sulvanite-type Cu3NbTe4 / r2SCAN's bands fitted to HSE06's (with spin-orbit coupling) / band-gap energy of the bands employed, from HSE06 with spin-orbit coupling (SOC): 1.41 eV
Y3Si2 (P4/mbm) / r²SCAN / median-to-maximum ratio of the plasma frequencies along the three principal axes: 1 / flat-surface solar absorptance: 52 % / light transmittance τv of a layer of thickness 10 nm under daylight illumination: 27 % / localised surface plasmon Q factor (−ε1/ε2) for 633 nm light: 0.00 / reflectivity at 633 nm: 44 % / ΔR between polarizations at 633 nm: 4 points
epsilon-Lu2S3 / Boltzmann equation in the hybrid HSE06 / κC/(κP + κC) at 300 K (phonon BTE, HSE06): 2.02 % / anisotropy factor κ_lat(max)/κ_lat(min) at T = 300 K from the BTE with the HSE06 hybrid functional: 1.25 / κL along the lowest-κL direction (HSE06, 300 K): 5.84 W/m·K / phonon ⟨Γ/ω⟩ at 300 K (HSE06, BTE): 1.76 % / average κL at 300 K (HSE06, BTE): 6.33 W/m·K
Sc2CuSb3 (P21/m), no spin / r2SCAN+rVV10 / ρ_calc: 6.35 g/cm³ / crystal binding energy relative to isolated atoms: 4.10 eV atom⁻¹ / density of states at the Fermi level: 0.361 per eV per atom